DFT results

According to GGA-PBEsol, AgBa2SbO6 in I4/m, No. 87 (+2.4% uniaxial strain along [001], other dimensions held) (remark: doubtful) has an electron effective mass of 1.85 mₑ.